Simulation summary

## substitutional nitrogen at the O site in the 180° polarization domain wall lying on (010) in Pca2_1 ZrO$_2$, tetragonal motif maintained across the boundary, polar layers not offset, defect with charge -1 at (0.25, 0.25, 0.25) in the paraelectric parent cell, O site in 4-fold coordination, 54 Å² of boundary per defect, boundary motion via O ions shifting inside their own cation tetrahedra
LDA on r2SCAN+rVV10 geometries results
remark: not checked against measurements; uncorrected for its images' field, which can attract the wall; may be far too low, as this method favours a form midway through the step
energy barrier for the domain wall to step through the defect in the easier direction: 0.344 eV
barrier to the wall stepping through the defect in the less favorable direction: 0.345 eV